Calculated properties

PBEsol predicts that InAl3As3Sb (Cm) has an electron effective mass m* of 0.09 m0. r2SCAN predicts that a 2D sheet of rhombohedral MoSeTe (R3m, no. 160) (1L nanosheet) has an electron effective mass m* of 0.57 m0. r2SCAN predicts that cubic ordered Sn0.375Si0.625 (P-43m, no. 215) has an electron effective mass m* of 0.18 m0. RPBE gives cubic BaSrTiSnO6 (F-43m, no. 216) (remark: doubtful) an electron effective mass m* of 2.80 m0. PBEsol gives HfZrTiSiO8 (P2) an electron effective mass m* of 1.03 m0. PBE+D3(BJ) gives Bi4S4I3Cl (Pm) an electron effective mass m* of 0.37 m0. PBE+D3(BJ) predicts that triclinic CdZnAsPS6 (P1, no. 1) has an electron effective mass m* of 0.28 m0. PBEsol gives monoclinic In2SiGeO7 (Cm, no. 8) an electron effective mass m* of 0.30 m0.